First-principles data

orthorhombic C2N2 in Pbca, orthorhombic, at 1 GPa; HSE06+D3; largest C–ligand distance in the first coordination shell: 1.152 Å; relative volume change: -10.40 %